Simulation summary

MnMgEr₄ [No. 216] | r²SCAN | crystal density 7.71 g/cc | electronic density of states at the Fermi level N(E_F) 1.01 per eV per atom
CrSi₂ [No. 70] | r²SCAN | crystal density 5.18 g/cc | cohesive energy 4.48 eV per atom; vs measured: CrSi2 (C40, P6222): density 4910 kg/m³, or 4.91 g/cm³
IrYTe [No. 216] | r2SCAN+rVV10 | crystal density 9.87 g/cc | E_hull (compound itself excluded from the hull) 222 meV per atom | cohesive energy 5.81 eV per atom | electronic density of states at the Fermi level N(E_F) 0.01 per eV per atom
TiMnSi2 [Pbam], no spin | r²SCAN | crystal density 5.13 g/cc | cohesive energy 4.84 eV per atom | electronic density of states at the Fermi level N(E_F) 0.758 per eV per atom
Cu2Ni3S4 [P21/c] | r2SCAN+rVV10 | crystal density 5.82 g/cc | E_hull (compound itself excluded from the hull) 66 meV per atom | cohesive energy 4.27 eV per atom | electronic density of states at the Fermi level N(E_F) 0.25 per eV per atom
FeAcO₃ [No. 74] | r²SCAN | crystal density 8.71 g/cc | E_hull (compound itself excluded from the hull) -108 meV per atom | cohesive energy 6.14 eV per atom
Ta2O3 [P4/m] | r2SCAN+rVV10 | crystal density 11.38 g/cc | E_hull (compound itself excluded from the hull) 91 meV per atom | cohesive energy 7.62 eV per atom | electronic density of states at the Fermi level N(E_F) 0.20 per eV per atom
V₄Mn₃NaO₁₂ [No. 204] | r2SCAN+U | crystal density 4.87 g/cc | E_hull (compound itself excluded from the hull) 39 meV per atom | electronic density of states at the Fermi level N(E_F) 0.03 per eV per atom
SnCoF₄ [No. 13] | r2SCAN+U+rVV10 | crystal density 5.02 g/cc | E_hull (compound itself excluded from the hull) 85 meV per atom
CrMnAsF [Pmmn] | r2SCAN+rVV10 | crystal density 5.07 g/cc | E_hull (compound itself excluded from the hull) 203 meV per atom | cohesive energy 3.90 eV per atom | electronic density of states at the Fermi level N(E_F) 0.29 per eV per atom
WCu₃Se₅ [No. 5] | r2SCAN+rVV10 | crystal density 6.02 g/cc | E_hull (compound itself excluded from the hull) 92 meV per atom | cohesive energy 4.05 eV per atom
Li2PtH6 [Fm-3m] | r²SCAN | crystal density 4.77 g/cc | E_hull (compound itself excluded from the hull) -44 meV per atom | cohesive energy 2.96 eV per atom
Be₂MnSb [No. 4] | r2SCAN+rVV10 | crystal density 5.51 g/cc | E_hull (compound itself excluded from the hull) 68 meV per atom | cohesive energy 3.62 eV per atom | electronic density of states at the Fermi level N(E_F) 0.29 per eV per atom
Sc2SnGe [P63/mmc] | r²SCAN | crystal density 4.88 g/cc | E_hull (compound itself excluded from the hull) 153 meV per atom | cohesive energy 4.44 eV per atom | electronic density of states at the Fermi level N(E_F) 0.43 per eV per atom
FeO(OH)·H₂O [No. 1] | r2SCAN+U+rVV10 | crystal density 3.21 g/cc | E_hull (compound itself excluded from the hull) 109 meV per atom; vs measured: Fe(OH)3 (monoclinic, P21/c): density 3120 kg/m³
NbP₂ [No. 14], spin-unpolarized | r2SCAN+rVV10 | crystal density 5.35 g/cc | cohesive energy 5.21 eV per atom | electronic density of states at the Fermi level N(E_F) 0.234 per eV per atom; vs measured: NbP2 (C2/m): density 5.392 g/cm³ (X-ray)